According to r²SCAN, a beryllium interstitial defect (Beᵢ) in anatase (TiO₂) (in the lowest form on its migration path) (remark: not checked against measurements) has an algebraically smallest eigenvalue of P_ij, the elastic dipole tensor, in the +2 charge state with E_F at the valence-band edge (positive if the crystal expands) of 3.9 eV, an elastic dipole P_mid (intermediate eigenvalue, positive for outward expansion of the crystal), charge +2, E_F = VBM of 3.9 eV and a largest elastic dipole eigenvalue at charge +2, Fermi energy at the valence-band maximum (positive if the lattice expands) of 6.9 eV.
According to LDA on r2SCAN+rVV10 geometries, a short-circuited Mo(110)/ZrO₂(001)/Mo(110) capacitor with a polar Pca2_1 film (8 cation planes thick, bcc Mo strained to fit the film, abrupt single-domain model, polarization counted from cubic fluorite, with 1 O added for each outermost cation at its top interface) (remark: not checked against measurements) has a difference in average electron barrier height of the two interfaces (polarization up minus down) of -0.09 eV.
According to r2SCAN molecular dynamics, the recoil ejection of F from the surface of AlN(0001), with NH2 on three in four of the top Al atoms and NH3 on the rest, then modified (NH2 replaced by F: 1.0 per nm²) (kick along the outward normal to the F atom, which has 1 F-Al bond to the surface and lies 0.80 Å below the highest atom, 1.00 nm² cell at 0 K, one trajectory after a recoil of 9.106 eV) has a local magnetic moment in the atomic spheres of the F at 47.51 fs of 0.00 μ_B and a local magnetic moment in the atomic spheres of the F at 54.99 fs of 0.00 μ_B.
According to r2SCAN with a full core hole, an O atom (neighbours Ga at 1.85 Å (which has 4 O), Ga at 1.88 Å (4 O), Ga at 1.95 Å (4 O)) in amorphous oxide of In and Ga in the atomic ratio 1:1 (defect-free, quenched sample 7, 1 eV broadening, energy scale calibrated to ZnO's measured peak) (remark: such values missed their lab check; a learned potential made the glass) has an O K-edge onset energy (σ = 0.25 Mb) of 533.07 eV, a centre of gravity of the oxygen K-edge X-ray absorption spectrum over 528–548 eV of 538.58 eV, a photon energy of the 1st of 3 absorption maxima at the oxygen K edge of 534.7 eV, an O K-edge absorption peak energy (2nd of 3 peaks) of 538.5 eV and an energy of the 3rd of 3 absorption maxima at the oxygen K edge of 545.3 eV.
According to HSE, a lead atom occupying a magnesium lattice site (Pb_Mg) in rutile MgF₂ (remark: spin-orbit coupling matters here, and is left out; a charge may not be stable; the host's gap may be too narrow) has a (2-/1-) defect level above the top of the valence band of 9.46 eV and a (2-/1-) defect level below the bottom of the conduction band of 0.00 eV.
According to r2SCAN on r2SCAN+rVV10 geometries, the reaction Si-C + CH3OH → Si-OCH3 + H-C of one molecule with one Si-C bond in H-free amorphous silicon oxycarbide with 9 at.% C (Si₄₂C₁₀O₆₄ model) (at one 1.94 Å bond picked for a low transition state, with the attacked Si bonded to 3 O and 1 C, and the leaving C to 4 Si at angles of 106°, 110° and 114° to the bond) (remark: not checked against measurements; the glass is a bond-switching model) has an encounter complex energy relative to the infinitely separated molecule and glass of -0.35 eV.
According to HSE, a tellurium self-interstitial (Teᵢ) in cadmium telluride (CdTe) (net spin 0 μB at charge +2 and 1 μB at charge +1) (remark: the same atoms are lower as another defect; one vibration describes it poorly; from an extrapolated curve; such values missed their lab check) has a Huang–Rhys factor S for relaxation in charge state +2 from the geometry of charge state +1 of 64.
According to r²SCAN, a Zn atom (bonded to 4 O; 3.84 Å from the defect) at an O vacancy holding one H (charge +1; as H on metal; the missing O was bonded to 2 In and 1 Zn; nearest metals Zn at 1.8 Å, In at 2.0 Å, In at 2.3 Å, In at 3.2 Å and Zn at 3.5 Å) in amorphous oxide of In and Zn in the atomic ratio 1:2 (remark: not checked against measurements; a learned potential made the glass; without the cell's charged background, about 0.2 eV higher per unit of positive charge; with the core hole its sign may differ) has an initial-state contribution to the Zn 1s binding energy shift from the average over Zn atoms in the defect-free film of 0.45 eV and a Zn 1s BE shift (initial state only, same atom, defective minus pristine) of 0.33 eV.